formula  symmetry  system  method  remark  ΔE_rel at q = 0, initial geometry q = -1 [eV]  ΔE_rel at q = -1, initial geometry q = 0 [eV]
monoclinic HfO2  P21/c  vacancy of O next to interstitial H, on the O site with 3 Hf neighbours at a mean 2.08 Å, net spin 1 μB at charge 0 and 0 μB at charge -1, in a metastable form at charge -1  DD-r²SCAN  one charge is never the lowest (negative U); such values missed their lab check  1.72  1.00